1. gas-phase dissociative ionization e⁻ + In(NH2)(NHtBu)2 → In(NHtBu)2 + NH2⁺ + 2 e⁻: ωB97M-V//ωB97X-D3(BJ) (remark: not checked against measurements) thermochemical onset at 0 K 14.20 eV